crystal & system & functional & d$_{min}$(Cl–Ta), q = +2 [Å] & Cl off-site displacement, q = +2 [Å] \\
\hline
orthorhombic tantalum(V) nitride & Cl-for-N substitution, 8f site, 3-fold Ta coordination, ⟨d⟩ = 2.01 Å & hybrid DFT (HSE06) & 2.45 & 0.91 \\